Calculated properties

vdW-DF-cx run on double perovskite LiLa2TaO6 (remark: doubtful) finished: conduction-band effective mass = 2.16 m0